When a HfNBr/SnS van der Waals heterostructure is calculated with r2SCAN+rVV10 with HSE06 band edges, the conduction-band offset (top layer minus the bottom layer) is -1.108 eV.